DFT results

| formula | symmetry | system | functional | remark | result |
|---|---|---|---|---|---|
| Sn2ZrPtS4Se4 | - | sheet, +1.5% uniaxial strain in its plane, at right angles to a shortest lattice vector | PBE0@PBE | - | calculated band gap 1.69 eV |
| Ga2InP2As | Imm2 | - | PBEsol | - | CBM effective mass 0.06 m_e |
| Hf2S2SeTe | P3m1 | - | PET-OMAD-S (machine-learned potential) | doubtful: it includes the strain energy of another functional's geometry | enthalpy of formation -1.19 eV atom⁻¹ |
| Zr6C5N | P-3m1 | - | PBEsol | - | average DOS within approximately ±0.4 eV of the Fermi level 0.181 states/eV per atom |